compound & symmetry & case & theory & remark & result \\
\hline
ThSi2-type YSi2 & - & r2SCAN-optimized geometry & LAK + Boltzmann transport with a constant relaxation time & the same calculation in r2SCAN missed its lab check on Hall coefficients for a constant mean free path & weak-field ordinary Hall coefficient at 295 K with the magnetic field along the a axis 0.777 ×10⁻¹⁰ m³/C; low-field ordinary Hall coefficient RH at 295 K for B ∥ c -3.27 ×10⁻¹⁰ m³/C; ordinary RH at 295 K (low-field limit, directional average, negative if electron-like) -0.571 ×10⁻¹⁰ m³/C \\
reaction Mo(PhEt)* + O* → Mo(cyclo[C(CHCH3)CHCHCHCHCH])* + OH* on Mo(111) & - & PhEt: ethylbenzene & harmonic transition-state theory on optB88-vdW//rev-vdW-DF2 & the same calculation in rev-vdW-DF2 missed its lab check on barriers & log10(kf/s⁻¹) at 200 °C, per site at unit coverages 2.6; log10(kf/s⁻¹) at 300 °C, per site at unit coverages 4.2; log10(kf/s⁻¹) at 400 °C, per site at unit coverages 5.4; base-10 logarithm of the per-site reverse rate constant in s⁻¹ at 300 °C and unit coverages 7.4 \\
clean 2×1-reconstructed Si(001) surface & - & band of the Si-Si stretch of SiH3 bonded to Si (mixed with the motion of the slab's own bonds; one mode per cell) at the reacting site after the step SiH4(g) → SiH3* + H* (at the two atoms of one dimer (bare Si and bare Si)), lateral cell size 2.4 nm² & GGA-PBEsol & not checked against measurements; the product may have lower forms; rough, from few k-points & infrared intensity per cell, sum of the two in-plane polarizations 0.5 km/mol \\
ferroelectric orthorhombic (Pca2_1) Hf0.5Zr0.5O2(111) sandwiched between short-circuited Pt(111) electrodes & - & 6 cation planes thick, ordered alloy, fcc Pt strained to fit the film, abrupt single-domain model, polarization counted from cubic fluorite, polarized from bottom to top, with one O vacancy just under cation plane 2 from the bottom (by its place in the cubic fluorite), on a site that is threefold in the bulk, one per 45 Å², neutral cell & r2SCAN+rVV10 & not checked against measurements; an electrode reconstructed; the defect is spread over several sites & E_f(vacancy) (vs. O2 at 0 K, uncorrected) 4.00 eV; ΔNe (Bader, defect to bottom electrode's own atoms) 0.91; number of electrons donated by the defect to the top electrode's own atoms (Bader analysis) 0.03 \\
extra Sr atom in OSG (SiCOH) with a methyl group on every Si & - & for q = 0, averaged over cells with only the lowest-energy site of each counted & HSE06 on r2SCAN geometries & not checked against measurements; the glass is a bond-switching model & solution energy with a gas-phase Sr atom as reference -1.29 eV \\
FeB-type HfSi & Pnma, orthorhombic & - & r²SCAN & not checked against measurements & ballistic conductance per unit area across the (111) plane 0.242 ×10¹⁵ S/m²; mean ballistic G/A, averaged over all planes 0.237 ×10¹⁵ S/m² \\
2H-WSe2 & P63/mmc & interstitial Fe & r2SCAN+rVV10 & - & closest iron–selenium distance, charge state +1 2.28 Å; closest iron–selenium distance, charge state -1 2.22 Å \\
polar orthorhombic (Pca21) Hf0.5Zr0.5O2 with Ti on 6.25% of the cation sites & - & clamped to the polar phase's (111) plane at +1% biaxial strain, in its own lowest orientation, one quasi-random Hf15Zr15Ti2O64 cell & r²SCAN & not checked against measurements & min(apc, bpc, cpc) 5.047 Å; intermediate pseudocubic lattice parameter 5.078 Å; longest pseudocubic lattice parameter 5.299 Å \\
free-standing (111) slab of polar orthorhombic (Pca21) Hf0.5Zr0.5O2 with 5 cation layers & - & polar axis [001], Hf planes alternating with Zr planes, NH-for-O substitution at a coverage of 2 per 45 Å² on each surface & r2SCAN+rVV10 & not checked against measurements & effective coordination number CN_eff for cation plane 1, starting from the surface with positive polarization charge 5.7; effective coordination number CN_eff for cation plane 2, starting from the surface with positive polarization charge 6.7; effective coordination number CN_eff for cation plane 3, starting from the surface with positive polarization charge 6.6; effective coordination number CN_eff for cation plane 4, starting from the surface with positive polarization charge 6.6; effective coordination number CN_eff for cation plane 5, starting from the surface with positive polarization charge 5.9 \\
single Ru adatom on one layer of pseudomorphic Ni on Cu(111) & - & - & GGA-PBEsol & the added element's arrangement is assumed & shortest adatom–Ni bond length at the global-minimum site 2.27 Å; Δz from the clean surface's topmost atom, at the most stable binding site 1.62 Å; Bader charge q in the most favorable site 0.07 e; unsigned Hirshfeld spin moment of the adatom in its ground-state adsorption site 2.24 μ_B; energy in the hcp hollow less that in the fcc hollow -0.082 eV \\
nitrogen incorporated in place of oxygen in an amorphous oxide of In, Ga and Zn in the atomic ratio 5:1:6 & - & O site, defect-free cell: d(O–Zn) = 1.99, 2.12 Å, d(O–In) = 2.05, 2.31 Å & DD-PBE0 & a learned potential made the glass; not checked against measurements, and a related check on crystals missed; a single hole may be bound too weakly; one site in one model & (+/0) thermodynamic transition level below the conduction band edge 1.55 eV; (0/-) thermodynamic transition level below the conduction band edge 0.27 eV; (+/0) thermodynamic transition level above the valence band edge 1.41 eV; (0/-) thermodynamic transition level above the valence band edge 2.70 eV \\
Ru(0001) fully covered with fcc-site H & - & N atom (in NH; bonded to H, and to 3 Ru of the surface) of reacted atomic N (turned into NH (with H from the slab, on Ru)), adsorbate coverage of 0.99 per nm² & r2SCAN ΔSCF on r2SCAN+rVV10 geometries & other products may be lower & N 1s core-level binding energy (CLBE, Fermi-level reference, aligned to one measured peak) 397.44 eV \\
near-interface Ge dangling bond with three Ge back-bonds at Al2O3/Ge(001) & - & 0.7 Å into the Ge from interface 1, the upper (001) face of Ge against Al2O3, total charge +1, reaction: Ge-H → bare Ge + H in a nearby bond & HISS & one path at one site in one model; the bonds that change differ from those named; an end point may not be fully relaxed; more than one step, with one saddle converged; the path dips below its start; not checked against measurements & forward activation energy 0.53 eV \\
slab model of the tetragonal HfO2 (101) surface (P42/nmc, free-standing, 6 cation layers) & - & indexed on a 3.6 × 3.6 × 5.2 Å cell, 1×2 cell, bare, doped with 2 La for Hf and 1 O vacancy per 89 Å² cell, dopants in the second cation layer & LDA on r2SCAN+rVV10 geometries & not checked against measurements; the doped film is only metastable & solution energy E_sol of La from hexagonal La2O3, with release of monoclinic HfO2 -0.504 eV per La; doping-induced change in the vacuum level difference (dopant-side surface minus opposite surface) -0.10 eV \\
4H-SiC & - & zirconium substitutional on carbon, lattice site of multiplicity 2 and Wyckoff letter a, bonded to 4 Si, bond lengths averaging 1.89 Å & r2SCAN with HSE06 band edges & a charge may not be stable & q_max (stable charge states) 4 e \\
InGaZnO4:Si (R3m, 25% substitution on the Ga site, [Si] = 3.1×10²¹ cm⁻³) & - & host crystal with unmixed Ga and Zn layers at its undoped r2SCAN lattice constants, regularly spaced neutral dopants, without spin-orbit effects & LAK on r2SCAN geometries & not checked against measurements & Fermi level relative to the conduction band minimum in the rigid-band model of the undoped host with the same number of electrons 1.952 eV; D(EF) for rigid bands of the pure host at matched electron density 3.4e+21 per eV per cm³ \\
gas-phase GaF(OH)2 fragmentation yielding GaF(OH) and OH & - & - & ωB97M-V//ωB97X-D3(BJ) & not checked against measurements & bond strength (BDE, 0 K) 4.24 eV \\
diamond (C) & - & potassium on a lattice site, charge state +1, 2 unpaired electrons, free-carrier scattering neglected, defect concentration 1 × 10²⁰ cm⁻³ & r2SCAN + T-matrix and Boltzmann transport & this method missed its lab check on dopants that give free carriers; leaves out scattering by the defect's spin or reorientation & average rate of phonon scattering by defects at 4 THz 1.3 ns⁻¹; average rate of phonon scattering by defects at 6 THz 16 ns⁻¹; average rate of phonon scattering by defects at 8 THz 370 ns⁻¹; average rate of phonon scattering by defects at 12 THz 88 ns⁻¹; average rate of phonon scattering by defects at 16 THz 140 ns⁻¹; average rate of phonon scattering by defects at 24 THz 140 ns⁻¹ \\
amorphous InGaZnO_x (In/Ga/Zn molar ratio 2/2/1) & - & O atom (neighbours Ga at 1.95 Å (which has 5 O), Ga at 2.05 Å (5 O), In at 2.19 Å (5 O), In at 2.29 Å (6 O)), quenched, defect-free, sample ID 7 & r2SCAN ΔSCF & not checked against measurements; a learned potential made the glass & EB(O 1s) − ⟨EB(O 1s, defect-free film)⟩ -0.14 eV \\
H2(ad) on a Rh(111) slab preloaded with 2.5 C5H4Et groups per nm² & - & simulation cell of 1.57 nm² in the surface plane & RPBE//rev-vdW-DF2 & the same calculation in rev-vdW-DF2 missed its lab check on clean surfaces; an adsorbed state may be short-lived; it may split as it lands; the clean surface's cell may differ in width; it binds differently on the clean surface & adsorption energy difference from the bare surface (positive if weaker) 0.33 eV \\
(110) surface of ZnF2 & - & reaction Zn(NMe2)* + F* + Ga(NMe2)3(g) → Zn(NMe2)2* + GaF(NMe2)2(g) at a top Zn atom (originally bonded to 5 F), lateral cell area of 1.65 nm² & ωB97M-V//r2SCAN+rVV10 & not checked against measurements; a state may be metastable & ligand-uptake reaction energy 0.31 eV \\
an O vacancy near the interface of amorphous HfO2 on amorphous InGa3Zn2O8 & - & 6.3 Å into the amorphous InGa3Zn2O8 from interface 1 & TASK & one site in one model; a metastable level in HSE06; the glass itself may hold the carrier; the same calculation in HSE06 missed its lab check & Et − Ev (+1/0), a-InGa3Zn2O8 0.77 eV \\
the gas-phase reaction MoO2(acac)2 → MoO2(acac) + acac & - & acac: acetylacetonate & rev-vdW-DF2//PBE0-D3(BJ) & not checked against measurements & heat of reaction, ΔH, at 298 K 328.5 kJ/mol \\
hydrogenated amorphous silicon carbide (SiC:H) with 42% H (modelled as Si40C44H60) & - & reaction Si-CH3 + H2O → Si-OH + CH4 of one molecule with one Si-CH3 bond, lowest found in a search over such bonds & r2SCAN+rVV10 & barely checked against measurements; the glass is a bond-switching model; probably about 0.2 eV too low, to judge by coupled cluster on molecules & barrier height ΔE‡ relative to the infinitely separated molecule and glass 1.56 eV \\